Calculated properties

Cs2MoCl4Br2 (I4/mmm), K substituting for Cs, 1 in 8 | r2SCAN meta-GGA | total spin magnetic moment of the cell: 8 μ_B | largest on-site spin moment: 1.500 μ_B